Calculated properties

[DFT (r2SCAN)] HfSnTe2Se2 in C2, +1.5% [100] uniaxial strain: average electron effective mass = 0.54 m_e
[GLLB-SC] ZrWO5 in Pm, -1% equibiaxial strain in (001) (remark: doubtful): average electron effective mass = 0.89 m_e
[WC] rutile-type VF2: average electron effective mass = 0.59 m_e
[LDA+U] MnGa2O4 in Fd-3m: average electron effective mass = 0.27 m_e
[rev-vdW-DF2] SrSn3O4 in Cm: average electron effective mass = 0.73 m_e
[GLLB-SC] MgVAsO6 in Cm, external pressure of 3 GPa (remark: doubtful): average electron effective mass = 3.31 m_e
[DFT (r2SCAN)] LuScSi2O7 in C2, shear strain of +5.4% between the [010] and [001] directions: average electron effective mass = 2.33 m_e
[DFT-PBE] Ga5InP4As2 in Cm: average electron effective mass = 0.09 m_e
[DFT-PBEsol] LiHV2O6 in R3: average electron effective mass = 2.16 m_e
[DFT (r2SCAN)] HfSiO4 in P-421m, external pressure of 2.5 GPa: average electron effective mass = 1.60 m_e
[DFT (LDA)] Pb2TiZrO6 in P4/mmm (remark: doubtful): average electron effective mass = 0.71 m_e
[r²SCAN+D4] WZ AlAs (remark: doubtful): average electron effective mass = 0.31 m_e [expt.: AlAs (F-43m): electron mass = 0.71 m_e (low temperature)]
[DFT-PBE] Zn2NBr in Pnma, +2.4% biaxial strain in (100), no Poisson relaxation: average electron effective mass = 0.21 m_e
[DFT-PBEsol] β-Mg2P2O7 in C2/m, +0.8% biaxial strain in the (001) plane: average electron effective mass = 0.46 m_e
[PBE+D3(BJ)] Sb2Se3 in Pnma: average electron effective mass = 0.17 m_e [expt.: electron mass = 2.2 m_e]
[DFT-PBE] AlIn3O6 in R3, -3% biaxial strain in (10-10), no Poisson relaxation: average electron effective mass = 0.22 m_e
[DFT-PBE] scheelite NaReO4: average electron effective mass = 3.06 m_e
[GFN1-xTB (tight binding)] ZrPtS2Se2, sheet, uniaxial strain of +1.5% in the sheet plane, transverse to the shortest primitive vector (remark: doubtful): average electron effective mass = 0.68 m_e
[PW91] SnGeSi2O8 in Pmmm, +3% biaxial strain in the (001) plane: average electron effective mass = 0.25 m_e
[GLLB-SC] GeSi3 in P2/m, -0.5% [100] uniaxial strain: average electron effective mass = 0.27 m_e
[WC] LaH2F in P6/mmm: average electron effective mass = 1.73 m_e
[DFT-PBE] HfZr2SnO8 in Amm2: average electron effective mass = 0.54 m_e
[DFT-PBEsol] Al2Ga3N5 in R3m: average electron effective mass = 0.21 m_e
[DFT-PBE] MgCdZn2Te4 in Cm, +2.25% biaxial strain in (001), no Poisson relaxation: average electron effective mass = 0.08 m_e
[AM05] GeSi2O6 in C2: average electron effective mass = 0.55 m_e
[DFT-PBE] MgCd2ZnS4 in P3m1: average electron effective mass = 0.18 m_e
[DFT-PBEsol] Zn2GeSiN4 in P21, +1.5% equibiaxial strain in (001): average electron effective mass = 0.25 m_e
[DFT-PBEsol] LaLuO3 in R-3c, external pressure of 12 GPa: average electron effective mass = 0.71 m_e
[DFT-PBE] GaLuO3 in R-3: average electron effective mass = 0.33 m_e
[RPBE] CuNbO3 in R-3c: average electron effective mass = 0.52 m_e
[DFT (LDA)] Rb6InAlO6 in Cm: average electron effective mass = 0.40 m_e
[DFT-PBE] KBiTi2O6 in C2/m, on the lattice of KBiZr2O6 (remark: doubtful): average electron effective mass = 1.32 m_e